DFT results

* BaAgCuSb2, (100) film, about 7 Å thick (on the ordered crystal's own axes): HISS density of states within about 0.2 eV of the Fermi level 0.335 states/eV per atom
* AlB2-type VB$_{2}$(10-11) surface, 15.6 Å thin film: r²SCAN+D3(BJ)-ATM density of states within about 0.2 eV of the Fermi level 0.350 states/eV per atom
* V3W6Cr2, (110) film, about 8 Å thick (on the ordered crystal's own axes), with Mo for the outermost Cr: HSE06 density of states within about 0.2 eV of the Fermi level 0.565 states/eV per atom
* Cr1 Si1 in P4/nmm, #129: r2SCAN density of states within about 0.2 eV of the Fermi level 0.343 states/eV per atom, mean Fermi velocity 3.529 10⁵ m/s
* Ni2 Sn1 Ti2(100) surface in P4$_{2}$/mnm, #136, 6.7 Å thin film: GAM density of states within about 0.2 eV of the Fermi level 0.968 states/eV per atom
* In1 N1 Sr1, (100) thin film, thickness ≈ 10 Å, indices referred to the ordered cell, Tl substituted for the outermost In: MS0 density of states within about 0.2 eV of the Fermi level 0.280 states/eV per atom
* Ca1 In2 Ni1 in Cmcm, #63: r2SCAN density of states within about 0.2 eV of the Fermi level 0.435 states/eV per atom
* Cu1 Sr2(101) surface in I4/mcm, #140, 10.3 Å thin film: r2SCAN density of states within about 0.2 eV of the Fermi level 0.825 states/eV per atom
* ZrW2MoN2 in P4mm, (110) surface, 8.5 Å film: r2SCAN density of states within about 0.2 eV of the Fermi level 0.619 states/eV per atom
* ZrAgAl, (001) film, about 11 Å thick (on the ordered crystal's own axes), with Cu for the outermost Ag: PBEsol density of states within about 0.2 eV of the Fermi level 0.632 states/eV per atom
* As1 Ru6 Ti5(001) surface in Immm, #71, 19.3 Å thin film: BEEF-vdW density of states within about 0.2 eV of the Fermi level 0.521 states/eV per atom
* Ag1 Au3 Sn2(100) surface in Cmcm, #63, 12.0 Å thin film: r²SCAN+SOC density of states within about 0.2 eV of the Fermi level 0.302 states/eV per atom